MACE-MPA-0 (machine-learned potential) predicts that an atomically thin sheet of HfTe<sub>4</sub>W (biaxially strained in plane by +1%) (remark: without LO-TO splitting) has a highest optical phonon frequency at Γ of 200 cm^-1.

r2SCAN predicts that cubic O<sub>3</sub>SrTi in Pm-3m has a formation energy of -3.50 eV/atom. When it is measured, the formation enthalpy is -398.9 kcal/mol, or -3.46 eV/atom.

PET-OMat-S (machine-learned potential) predicts that AuCuIn<sub>8</sub> in C222 has a formation energy of -0.05 eV/atom.

PET-OMat-S (machine-learned potential) predicts that Hf<sub>3</sub>N<sub>8</sub>Si<sub>3</sub> in P-6 has an isotropic shear modulus μ (Hill approximation) of 43.26 GPa, a Hill Young's modulus E<sub>H</sub> of 118.7 GPa, an elastic tensor component C<sub>11</sub> of 208.6 GPa, an elastic tensor component C<sub>12</sub> of 147.1 GPa, an elastic tensor component C<sub>13</sub> of 90.57 GPa and an elastic tensor component C<sub>33</sub> of 311.7 GPa.

PET-OMat-S (machine-learned potential) predicts that InN<sub>3</sub>Y<sub>2</sub> in P-3m1 (remark: without LO-TO splitting) has a highest optical phonon frequency at Γ of 546 cm^-1.

PBE+D3(BJ) gives InGa3Se4 in P3m1 (on the lattice of InGa3S4) (remark: without LO-TO splitting) a highest optical phonon frequency at Γ of 323 cm^-1.

PBEsol predicts that Ag<sub>5</sub>PdSn<sub>2</sub> in Pm has a volume of 17.6 A^3/atom.

PBE predicts that CoNiPt<sub>6</sub>Si<sub>8</sub> in Cm (+3% equibiaxial strain in (001)) has a volume of 15.1 A^3/atom.